First-principles data

anatase TiO2 co-doped with 1 Ga on Ti and 1 Cl on O sites per 8 formula units, energetically most favorable arrangement found, stress-free cell (P1), referred to ideal anatase axes with a ≤ b, mechanically clamped single-domain response at 0 K / PBEsol (remark: the same calculation in r2SCAN+rVV10 missed its lab check) / a-axis large-signal dielectric constant κ for a ±1 MV/cm field swing 28.4 / field-induced polarization along a at 1 MV/cm (stiffer sense) 2.41 μC/cm2 / stored energy density at 1 MV/cm along a (stiffer field polarity) 1.20 J/cm³ / dielectric polarisation induced along a by a 1 MV cm⁻¹ field in the higher-permittivity sense 2.44 μC/cm2 / energy storage density at 1 MV/cm along the a axis, in the softer sense 1.22 J/cm³
N on O's site in amorphous InGaZnO4 of low density (4.75 g/cm³), at an O site originally bonded to Ga at 1.83 Å, Ga at 1.85 Å, Zn at 1.90 Å / r2SCAN (remark: a learned potential made the glass; not checked against measurements, and a related check on crystals missed; a single hole may be bound too weakly; one site in one model; in a larger cell the conduction band may take its electrons) / (0/-1) thermodynamic transition level below the conduction band edge 0.07 eV / (0/-1) thermodynamic transition level above the valence band edge 1.43 eV
Al/Ni-terminated NiAl(110) with adsorbed Al(CH3)2 / r2SCAN+rVV10//rev-vdW-DF2 (remark: the same calculation in rev-vdW-DF2 missed its lab check) / formation energy referenced to solid Al and gas-phase CH4 and H2 0.18 eV
a-SiO2 (4.1 OH/nm²), Mo(C6H6)2 adsorbed on a full inhibitor layer of acetic acid (bound by AcOH + OH* → C2H3O2* + H2O; 3.4 per nm²), 1.45 nm² surface unit cell / transition-state theory on r2SCAN+rVV10 (remark: not checked against measurements; a structure isn't fully relaxed; one patch of a glass that a learned potential made; the slab has a lower form; with estimated vibrations) / k_B T² d ln k_des/dT for molecular desorption at 250 °C 0.59 eV / log10 of the frequency factor for molecular desorption in s⁻¹ at 250 °C 16.4 / log10 of the molecular desorption rate constant in s⁻¹ at 150 °C 9.4 / log10 of the molecular desorption rate constant in s⁻¹ at 250 °C 10.8 / log10 of the molecular desorption rate constant in s⁻¹ at 350 °C 11.7
zinc-blende GeSi, point defect Ni_i, using elemental reference phases for the atomic chemical potentials / HSE06 (remark: a lower state may be missing; a hybrid suits this metal reservoir poorly; not checked against measurements) / defect formation energy at mid-gap 0.93 eV / favoured charge state with the Fermi energy at the middle of the band gap 0.00 e / formation energy at the VBM for charge state +1 0.87 eV / formation energy at the VBM for charge state 0 0.93 eV
Ruddlesden–Popper (RP) compound Sr2TiO4, +1% biaxially strained (001) film, I4/mmm structure, axes as in the high-symmetry RP parent cell, a ≤ b / LDA (remark: the same calculation in PBEsol on the r2SCAN+rVV10 structure missed its lab check) / optical dielectric constant along the a axis 5.11 / high-frequency relative permittivity ε_∞ in the b direction 5.11 / high-frequency dielectric constant along c 4.86
tetragonal HfO2:Sn (P42/nmc, Sn at 6.25% of cations), epitaxially strained to the (111) plane of the polar phase at 0% biaxial strain, in its own lowest-energy orientation, single Hf30Sn2O64 SQS / r2SCAN (remark: not checked against measurements; the tetragonal cell is distorted, and is tetragonal only on average) / shortest cell edge in the pseudocubic setting 5.070 Å / intermediate pseudo-cubic cell parameter 5.077 Å / pseudocubic long-axis length 5.235 Å
wurtzite Al0.75Sc0.25N with Zn on 2.08% of the cation sites and Hf on 2.08% of the cation sites, stress-free, one quasi-random Al34Sc12HfZnN48 cell / HSE06 / piezoelectrically stiffened longitudinal sound velocity along the c axis 8.96 km s⁻¹
tetragonal WSi2 (tungsten disilicide) (No. 139), random distribution of tungsten vacancies, concentration 37% on the tungsten sublattice, 12.2 per 100 sites overall / PBEsol (remark: many defects may have changed form on relaxing; a cell changed shape, which a film might not allow) / typical W–W nearest-neighbor distance 3.11 Å / typical interatomic distance from tungsten to the closest silicon atom 2.53 Å / typical Si–Si nearest-neighbor distance 2.50 Å
Cl-passivated Si(001)-(2×1) with rebonded SB step edges, reaction SiH2(g) + Cl* → SiH2Cl* (insertion in a surface bond) at a surface Si atom that is rebonded to a step, surface cell area 4.73 nm² / HSE06-D3(BJ)//r2SCAN+rVV10 (remark: not checked against measurements; a structure isn't fully relaxed; other bonds change too; the product isn't quite the equation's) / energy change on going from the separated reactants to the product -1.26 eV
amorphous indium gallium zinc oxide with an atomic ratio of In:Ga:Zn = 1:1:2, Zn atom (neighbours O at 1.86, 1.87 and 1.99 Å; nearest metal In at 2.70 Å; 2.47 Å from the defect) at an O vacancy holding one H (charge 0; as H on metal; the missing O was bonded to 1 In, 1 Ga and 2 Zn; nearest metals Ga at 1.8 Å, Zn at 2.3 Å, In at 2.5 Å, Zn at 2.5 Å and Ga at 3.4 Å) / HSE06 on r2SCAN geometries (remark: a learned potential made the glass; this form is never the stable one in HSE06) / spin-up minus spin-down s-electron count in the atomic PAW sphere 0.003 electrons / p component of the local spin magnetization in the PAW sphere 0.023 electrons / d-projected spin population within the atomic PAW sphere 0.030 electrons
Hf0.25Zr0.75O2 in space group Pca2₁ (No. 29), stress-free, Zr24Hf8O64 SQS supercell, one configuration / r2SCAN (remark: not checked against measurements) / average high-frequency dielectric constant ε_∞ 4.96
gas-phase reaction Ga(Me-amd) → Ga + Me-amd, Me-amd: N,N'-dimethylacetamidinato / a collision-limit estimate on ωB97M(2)//PBE0-D3(BJ) (remark: not checked against measurements) / upper bound on log10(k∞/s⁻¹) at 200 °C -23.5 / upper bound on log10(k∞/s⁻¹) at 300 °C -16.6 / upper bound on log10(k∞/s⁻¹) at 400 °C -11.7
F-for-Se substitution in a freestanding 1T-phase ZrSe2 monolayer / HSE06 / preferred charge state when the Fermi level lies at the middle of the band gap 1 e / q_max (stable charge states) 1 e / minimum stable defect charge q_min 0.00 e
amorphous In-Ga-Zn oxide (In:Ga:Zn = 5:1:3), In atom (bonded to 5 O; to 6 O without the defect; 3.77 Å from the defect) at interstitial H (charge -1; as a hydroxyl; nearest metals Ga at 2.4 Å, Ga at 2.6 Å, Zn at 2.6 Å, In at 2.7 Å and In at 2.8 Å) / HSE06 on r2SCAN geometries (remark: such values missed their lab check, which had only other elements; a learned potential made the glass; it may ionize in a larger cell; metals trap two of the electrons, and in HSE06 such forms are almost never as stable as charge +1; includes a lasting rearrangement of the glass; the sign means little, as η is near 1) / C_Q(¹¹⁵In) -186 MHz
IrO(CH2CHCH2)* → Ir(CH2CHCH2)* + O* on Ir(111) / RPBE//rev-vdW-DF2 (remark: this method puts whole depositions too far uphill) / reaction energy relative to isolated adsorbed species, without coadsorbate interactions -0.36 eV